DFT results

| Formula | Space group | Theory | Result |
|---|---|---|---|
| cubic Laves phase ScCo2 | - | r2SCAN meta-GGA | net moment 0.70 μB per atom |
| SrGa2Te4 | Cccm | r2SCAN meta-GGA | density 5.18 g/cm³; energy above competing phases -20 meV/atom; cohesive energy 3.26 eV/atom |